Calculated properties

compound	symmetry	system	method	remark	result	observed
kesterite Ag<sub>2</sub>ZnSiS<sub>4</sub>	-	(001) in-plane biaxial strain of -4.5%	AM05	-	calculated minimum direct band gap 2.018 eV	unstrained Ag2ZnSiS4 (monoclinic, Pc): band gap = 3.28 eV (direct)
B<sub>2</sub>NSb	-	free-standing 2D crystal	r²SCAN	-	calculated minimum direct band gap 0.355 eV	-
Si<sub>2</sub>HCl<sub>5</sub>	P2<sub>1</sub>/c, #14	at 0.5 GPa	HSEsol	-	calculated minimum direct band gap 5.901 eV; orientationally averaged effective hole mass (harmonic average) 2.561 m0	-
MgCdS2	P3m1	-1% biaxial strain in the (10-10) plane	GGA-PBEsol	-	calculated minimum direct band gap 1.865 eV	-
Mo<sub>3</sub>WTe<sub>8</sub>	Imm2, #44	ε<sub>biax</sub> = +1.5% in the (010) plane, all other strains zero	r2SCANh	-	calculated minimum direct band gap 1.325 eV	-
Rb<sub>3</sub>CoH<sub>6</sub>	Fm-3m, #225	ε<sub>biax</sub> = +2.4% in the (111) plane, all other strains zero	HSE	-	calculated minimum direct band gap 4.353 eV; median of the optical transition energies 8.016 eV; strain energy per atom 2.757 meV/atom; avg. in-plane stress (+ = tension) 1.216 GPa	-
Rb<sub>3</sub>KCu<sub>2</sub>Sb<sub>2</sub>	Pm, #6	[100] axis strained uniaxially by -2.4%	HSE	-	calculated minimum direct band gap 1.812 eV	-
SeOH<sub>2</sub>	Pca2<sub>1</sub>, #29	at 1.5 GPa	RS-DDH	-	calculated minimum direct band gap 3.878 eV	-
CaOF	C2/m, #12	ε<sub>biax</sub> = +3.6% in the (001) plane, all other strains zero	B3LYP	-	calculated minimum direct band gap 6.302 eV	-
orpiment (arsenic(III) sulfide)	-	[001] axis strained uniaxially by -3.6%	TM	-	calculated minimum direct band gap 2.214 eV	unstrained As2S3 (phase not stated): smallest direct gap = 2.9 eV (single crystal, 10 K, strong direct-transition edge, optical absorption)
BeMg<sub>3</sub>TeS<sub>3</sub>	Amm2, #38	-	HSE	-	calculated minimum direct band gap 3.057 eV; median of the optical transition energies 7.509 eV	-
AgBaCoH<sub>6</sub>	F-43m, #216	at the lattice parameters of NaBaCoH<sub>6</sub>	LDA	-	calculated minimum direct band gap 1.955 eV	-
BaCaTi<sub>2</sub>O<sub>6</sub>	Pmm2, #25	at the lattice parameters of BaSrTi<sub>2</sub>O<sub>6</sub>	HSE	-	calculated minimum direct band gap 3.994 eV	-
Cd<sub>2</sub>HgSe<sub>2</sub>Te	P3m1, #156	-	HSE	-	calculated minimum direct band gap 0.423 eV; orientationally averaged effective hole mass (harmonic average) 0.144 m0; median of the optical transition energies 4.331 eV	-
C<sub>6</sub>H<sub>10</sub>S<sub>2</sub>	P2<sub>1</sub>/c, #14	ε<sub>biax</sub> = +1.5% in the (001) plane, all other strains zero	HSE06+D3	-	calculated minimum direct band gap 4.816 eV; orientationally averaged effective hole mass (harmonic average) 1.620 m0	-
BaSrPb	P4/nmm, #129	-	HISS	-	calculated minimum direct band gap 0.533 eV; orientationally averaged effective hole mass (harmonic average) 0.245 m0; G<sub>H</sub> 13.50 GPa; polycrystalline Young's modulus (Hill) 33.79 GPa; elastic stiffness c11 44.49 GPa; elastic stiffness c12 3.67 GPa	-
SnSe2	Fd-3m	on the lattice of SnS2	HSE	-	calculated minimum direct band gap 0.887 eV	unstrained SnSe2 (CdI2 type, P-3m1): smallest direct gap = 1.97 eV (single crystal, 77 K, allowed direct transitions, optical absorption edge)
HfSn<sub>2</sub>S<sub>4</sub>Se<sub>2</sub>	Cm, #8	-	CAM-B3LYP	-	calculated minimum direct band gap 4.602 eV	-
Ag<sub>2</sub>CdGeTe<sub>4</sub>	I-42m, #121	[100] axis strained uniaxially by -1.5%	HSE	-	calculated minimum direct band gap 0.500 eV	-
RbTlHg<sub>2</sub>Sb<sub>2</sub>	P-3m1, #164	at the lattice parameters of CsTlHg<sub>2</sub>Sb<sub>2</sub>	r2SCANh	-	calculated minimum direct band gap 0.215 eV	-
SnSeO<sub>5</sub>	C2/c, #15	at 3 GPa	HSE	-	calculated minimum direct band gap 3.801 eV; median of the optical transition energies 11.07 eV	-
FeSbO<sub>4</sub> (iron antimonate)	I4<sub>1</sub>md, #109	(001) in-plane biaxial strain of +2.4%	GGA-PBEsol	doubtful: the gap is so narrow that the bands may be crossed or inverted	calculated minimum direct band gap 0.133 eV	-
C8H8BrNS2	P2_1, monoclinic	-	HSE06+D3(BJ)	-	calculated minimum direct band gap 2.547 eV	-
CTe2	Pbcn	+2.4% biaxial strain in the (001) plane	DD-PBE0	-	calculated minimum direct band gap 2.116 eV	-
Cs2HfBr5I	I4mm	-1% biaxial strain in the (110) plane	vdW-DF-C09	-	calculated minimum direct band gap 2.683 eV	-
SbGa<sub>3</sub>Se<sub>4</sub>Te<sub>2</sub>	Cm, #8	-	HSE	-	calculated minimum direct band gap 1.829 eV	-
Li<sub>2</sub>Au<sub>2</sub>SeS	C2/m, #12	-	HSE	-	calculated minimum direct band gap 2.444 eV	-
ZrTiSnS<sub>6</sub>	R3, #146	ε<sub>biax</sub> = +2% in the (0001) plane, all other strains zero	HSE06+D3	-	calculated minimum direct band gap 1.722 eV; strain energy per atom 7.737 meV/atom; avg. in-plane stress (+ = tension) 2.948 GPa	-
Mg2LaTaO6	R-3	-	HSE	-	calculated minimum direct band gap 5.950 eV; G<sub>H</sub> 84.55 GPa; polycrystalline Young's modulus (Hill) 216.3 GPa; elastic stiffness c11 288.7 GPa; elastic stiffness c12 115.3 GPa; elastic stiffness c13 93.92 GPa	-
HgCdZn2TeSe3	Pm	-	r2SCAN50	-	calculated minimum direct band gap 3.087 eV	-
C<sub>14</sub>H<sub>18</sub>Cu<sub>2</sub>Cl<sub>4</sub>N<sub>2</sub>	C2/m, #12	at the lattice parameters of C<sub>14</sub>H<sub>18</sub>Au<sub>2</sub>Cl<sub>4</sub>N<sub>2</sub>	rVV10	doubtful: the gap is so narrow that the bands may be crossed or inverted	calculated minimum direct band gap 0.135 eV	-
C<sub>3</sub>H<sub>6</sub>N<sub>8</sub>	P-1, #2	at 3 GPa	HSE06+D3(BJ)	-	calculated minimum direct band gap 5.263 eV	-